Calculated properties

With r2SCAN molecular dynamics, we obtain for the recoil ejection of Br from the surface of bare m-HfO2(-111) surface with HBr added (0.8 per nm²) (outermost Br atom with 3 Br-Hf bonds to the surface, recoil along the outward surface normal, 1.31 nm² cell, 0 K) (remark: not checked against measurements) an estimated asymptotic outward kinetic energy of Br for an initial recoil energy of 5.902 eV of 0.41 eV and an estimated asymptotic outward kinetic energy of Br for an initial recoil energy of 7.37 eV of 1.86 eV.